With SevenNet-l3i5+D3(BJ) (machine-learned potential), we obtain for silicon(IV) selenide (Ibam) a lowest optical phonon at the zone centre (negative if imaginary) of 70.13 cm⁻¹.

Calculations on Zn2Si (P-3m1) with PBEsol yield a lowest optical phonon at the zone centre (negative if imaginary) of 50.70 cm⁻¹.

Calculations on ordered Cs0.5Rb0.5VN2 (F-43m) with PET-MAD-S 1.6 (machine-learned potential) yield a lowest optical phonon at the zone centre (negative if imaginary) of -66.43 cm⁻¹.

Calculations on ordered Zn0.5Hg0.5Se0.25Te0.75 (P3m1) (-2.4% biaxial strain in the (10-10) plane) with PBEsol yield a lowest optical phonon at the zone centre (negative if imaginary) of 16.95 cm⁻¹.

Calculations on Cu2InFeSe4 (I-42m) with PET-OMat-S (machine-learned potential) yield a lowest optical phonon at the zone centre (negative if imaginary) of 62.61 cm⁻¹.

With rVV10, we obtain for SiAsS (P-1) (+2.4% uniaxial strain along [100], other dimensions held) a lowest optical phonon at the zone centre (negative if imaginary) of 102.1 cm⁻¹.

Calculations on RaMg2SeS2 (Immm) with PET-MAD-S 1.6 (machine-learned potential) yield a lowest optical phonon at the zone centre (negative if imaginary) of 55.75 cm⁻¹.

Calculations on ScTiP2 (R-3m) (at 10 GPa) with HSE06 yield a lowest optical phonon at the zone centre (negative if imaginary) of 235.6 cm⁻¹.

Calculations on Rb2PdH6 (Fm-3m) with LDA yield a lowest optical phonon at the zone centre (negative if imaginary) of 80.66 cm⁻¹, a mean electronic relative permittivity of 3.005, a long-wavelength refractive index (mean over directions) of 1.733 and a birefringence (extraordinary less ordinary index) of 0.000.

Calculations on Zr2N2O (I4/mmm) with PBEsol yield a lowest optical phonon at the zone centre (negative if imaginary) of 164.4 cm⁻¹, a mean electronic relative permittivity of 5.914, a mean lattice thermal conductivity at 300 K of 23.43 W/(m K), a lattice thermal conductivity across the c axis at 300 K of 27.54 W/(m K), a lattice thermal conductivity along the c axis at 300 K of 15.22 W/(m K) and a mean lattice thermal conductivity at 300 K with a single isotope of each element of 23.78 W/(m K).

Calculations on CaCu5-type SrPt5 (-2.4% biaxial strain in the (10-10) plane) with r²SCAN yield a lowest optical phonon at the zone centre (negative if imaginary) of 64.28 cm⁻¹.

With PBEsol, we obtain for CuPt4 (I4/m) (-1.6% biaxial strain in the (001) plane) a lowest optical phonon at the zone centre (negative if imaginary) of 109.0 cm⁻¹.

Calculations on KNa2PO3S (Cm) (-1% biaxial strain in the (001) plane) with PBEsol yield a lowest optical phonon at the zone centre (negative if imaginary) of 85.28 cm⁻¹, a mean electronic relative permittivity of 2.825 and a long-wavelength refractive index (mean over directions) of 1.681.

With SevenNet-l3i5+D3(BJ) (machine-learned potential), we obtain for dehydroxylated pyrophyllite (Al2Si4O11) (P-1) a lowest optical phonon at the zone centre (negative if imaginary) of 63.07 cm⁻¹.

Calculations on La2Ru3Fe (R-3m) with PBEsol yield a lowest optical phonon at the zone centre (negative if imaginary) of 45.93 cm⁻¹.

With rVV10, we obtain for ordered In0.75Ga0.25Te0.5Se0.25S0.25 (Cm) (+6.75% shear strain between [001] and [010]) a lowest optical phonon at the zone centre (negative if imaginary) of 35.63 cm⁻¹.

Calculations on Sc3Bi2Se (Immm) (on the lattice of Sc3Sb2Se) with PBEsol yield a lowest optical phonon at the zone centre (negative if imaginary) of 40.53 cm⁻¹.

Calculations on Cd3Ga3Bi3SeS2 (Cm) with PET-OMat-S (machine-learned potential) yield a lowest optical phonon at the zone centre (negative if imaginary) of 33.12 cm⁻¹.

With PBEsol, we obtain for ScPtCo2 (P4/mmm) (at 10 GPa) (remark: doubtful: it relaxed to a cell whose proportions differ from the given one's by over 8%) a lowest optical phonon at the zone centre (negative if imaginary) of 148.5 cm⁻¹.

Calculations on Hf2VSi2Ge (Cmmm) with r²SCAN yield a lowest optical phonon at the zone centre (negative if imaginary) of -44.68 cm⁻¹.

With r²SCAN, we obtain for TlSe-type In0.5Ga0.5Te (remark: doubtful: differences from other cells or methods may come from unequal k-meshes, smearings or other settings) a lowest optical phonon at the zone centre (negative if imaginary) of -47.76 cm⁻¹.

Calculations on LuScV2O8 (I-4) with r²SCAN yield a lowest optical phonon at the zone centre (negative if imaginary) of 141.8 cm⁻¹.

With PET-OMat-S (machine-learned potential), we obtain for ordered Hg0.8Cd0.2Se0.4Te0.6 (Imm2) (-0.5% biaxial strain in the (010) plane) a lowest optical phonon at the zone centre (negative if imaginary) of 19.91 cm⁻¹.

With PET-OMAD-S (machine-learned potential), we obtain for MgCd7SSe7 (P3m1) a lowest optical phonon at the zone centre (negative if imaginary) of 16.36 cm⁻¹, a mean lattice thermal conductivity at 300 K of 4.607 W/(m K), a lattice thermal conductivity across the c axis at 300 K of 5.028 W/(m K), a lattice thermal conductivity along the c axis at 300 K of 3.765 W/(m K) and a mean lattice thermal conductivity at 300 K with a single isotope of each element of 4.695 W/(m K).